1. bixbyite In2O3 in Ia-3, Ru on In's site, on the In site with 6 O neighbours at a mean 2.18 Å, net spin 2 μB at charge +1 and 1 μB at charge 0: DD-r2SCAN (remark: the carrier changes its orbital on the way; a real capture probably passes through an excited state; the host also self-traps holes; such barriers missed their lab check, and real ones can be far lower) activation barrier for capture of a hole at charge 0, Marcus model 1.51 eV
2. hafnium orthosilicate in I4$_1$/amd, #141, manganese incorporated on the hafnium sublattice, charge -1, spin 2, about C2v symmetry, nucleus: Mn with 6 O at 1.97 to 2.22 Å, part of the defect and with the most spin: DFT-HSE06 (remark: transition-metal guests' couplings missed their lab check; the orbital term is left out, and may be large) smallest-magnitude principal value of the ⁵⁵Mn hyperfine tensor -102 MHz, manganese-55 hyperfine tensor eigenvalue with the second-largest absolute value -146 MHz, largest-magnitude principal value of the ⁵⁵Mn hyperfine tensor -218 MHz, core-polarisation part of the ⁵⁵Mn Fermi contact term -250 MHz
3. gas-phase reaction TaCl5(NCMe) → TaCl5 + MeCN, NCMe: acetonitrile: a collision-limit estimate on ωB97M(2)//PBE0-D3(BJ) (remark: not checked against measurements) log10 of an upper bound on the high-pressure rate constant in s⁻¹ at 200 °C 8.4, log10 of an upper bound on the high-pressure rate constant in s⁻¹ at 300 °C 10.0, log10 of an upper bound on the high-pressure rate constant in s⁻¹ at 400 °C 11.0
4. bare Ru(0001), band of the symmetric C-H stretch of CH3 bonded to C (2 modes per cell) at the reacting site after the step ZnEt2 → ZnEt* + Et*, 1.0 nm² cell: r2SCAN+rVV10 (remark: such values missed their lab check in r2SCAN+rVV10; the product may have lower forms) harmonic frequency ω of the band's lowest-frequency mode 2981 cm-1, highest harmonic frequency in the band 2992 cm-1
5. cluster of 4 Fe atoms on α-cristobalite SiO$_2$(101) with 4.9 surface F per nm², lowest total energy among the structures sampled, no cluster-surface reaction: HSE06+D3(BJ)//r2SCAN+rVV10 (remark: the same calculation in r2SCAN+rVV10 missed its lab check; rests on an intact structure that is metastable against reacting with the surface) energy per atom to break the cluster up completely into isolated adatoms on the surface 1.03 eV, E$_b$/n relative to isolated gas-phase atoms (positive = bound) 1.25 eV, dissociation energy into adsorbed 2-atom and 2-atom clusters 2.42 eV
6. O vacancy with 2 H atoms added near the interface between orthorhombic Hf$_{0.5}$Zr$_{0.5}$O$_2$(100) and amorphous Al$_2$O$_3$, distance from interface 1 into the amorphous Al$_2$O$_3$: 0.0 Å: DFT-r2SCAN (remark: one site in one model; a lower electronic state wasn't relaxed; not checked against measurements) E$_b$ relative to 2 free H atoms (positive if bound), at fixed charge q = -2 6.26 eV
7. amorphous In-Zn oxide (In:Zn = 2:1), O atom (bonded to 3 In; to 4 In without the defect; 2.74 Å from the defect) at an O vacancy (charge 0; the missing O was bonded to 3 In; nearest metals In at 1.3 Å, In at 1.7 Å, In at 3.4 Å, Zn at 3.5 Å and In at 3.5 Å): LAK on r2SCAN geometries (remark: such values missed their lab check; a learned potential made the glass; the structure isn't a minimum in HSE06; it may ionize in a larger cell; includes a lasting rearrangement of the glass) nuclear quadrupole coupling constant C_Q of ¹⁷O 4.58 MHz
8. Re in P63/mmc, dissolved Cd: PBEsol on r2SCAN geometries (remark: the same calculation in r2SCAN missed its lab check on differences between solutes) equilibrium E$_a$ for diffusion via vacancies, from the ground-state site 4.98 eV